Calculations on SnHf2O6 (Pbcn, #60) with r²SCAN yield a magnetic moment per atom of 0.00 Bohr magnetons per atom.

Calculations on LuAsSe (Pnma, #62) with r²SCAN yield a magnetic moment per atom of 0.00 Bohr magnetons per atom.

Calculations on Zr3HfRb2O9 (R-3m, #166) with r²SCAN yield a magnetic moment per atom of 0.00 Bohr magnetons per atom.

Calculations on AlZnOsTa (F-43m, #216) with r²SCANh yield a magnetic moment per atom of 0.00 Bohr magnetons per atom.

With r²SCAN, we obtain for Ca2Ag6Zn11 (R-3m) a magnetic moment per atom of 0.00 Bohr magnetons per atom.

Calculations on LiLaSbAs (P4/nmm) with PBE yield a magnetic moment per atom of 0.00 Bohr magnetons per atom.

With HSE06, we obtain for CaZnC2O6 (P-4, #81) a magnetic moment per atom of 0.00 Bohr magnetons per atom.

Calculations on Ti3B4 (Immm, #71) with r²SCAN yield a magnetic moment per atom of 0.00 Bohr magnetons per atom.

Calculations on Nb2Hf2BC3 (P4/mmm, #123) with r²SCAN yield a magnetic moment per atom of 0.00 Bohr magnetons per atom.

With r²SCAN, we obtain for NaBiS2O8 (C2/m, #12) a magnetic moment per atom of 0.00 Bohr magnetons per atom.

With r²SCAN, we obtain for Ta2ScC2 (R-3m, #166) a magnetic moment per atom of 0.00 Bohr magnetons per atom.

Calculations on Ta3VRe2Al2 (C2) with r²SCAN yield a magnetic moment per atom of 0.00 Bohr magnetons per atom.

With r²SCAN+D4, we obtain for Au3BiS3 (R-3c, #167) a magnetic moment per atom of 0.00 Bohr magnetons per atom.

With r²SCAN+D4, we obtain for Pt3O4F4 (C2/m, #12) a magnetic moment per atom of 0.00 Bohr magnetons per atom.

Calculations on BeP2O6 (P21/c, #14) with r²SCAN yield a magnetic moment per atom of 0.00 Bohr magnetons per atom.

With r²SCAN, we obtain for Pa2KCsSi4O14 (Amm2, #38) a magnetic moment per atom of 0.00 Bohr magnetons per atom.

With r²SCAN+U, we obtain for WCsF6 (P-1, #2) (remark: the magnetic order is undecided) a magnetic moment per atom of 0.12 Bohr magnetons per atom.

With r²SCAN, we obtain for Ni13Fe2La3 (Cmmm, #65) a magnetic moment per atom of 0.57 Bohr magnetons per atom.

With r²SCAN, we obtain for Ni3GeP2 (Cmc21) a magnetic moment per atom of 0.00 Bohr magnetons per atom.

With PBE, we obtain for NdRbTe4 (P4/nbm, #125) (remark: 4f moments left out) a magnetic moment per atom of 0.00 Bohr magnetons per atom.

With r²SCAN, we obtain for IrLa2O6 (P21/c, #14) (remark: the magnetic order is undecided) a magnetic moment per atom of 0.28 Bohr magnetons per atom.

With PBEsol, we obtain for ZnMn2V (Fm-3m, #225) a magnetic moment per atom of 0.73 Bohr magnetons per atom.

Calculations on rhombohedral YOCl with optB86b-vdW yield a magnetic moment per atom of 0.00 Bohr magnetons per atom.

With PBE, we obtain for Nb4TaB5 (Cmcm, #63) a magnetic moment per atom of 0.00 Bohr magnetons per atom.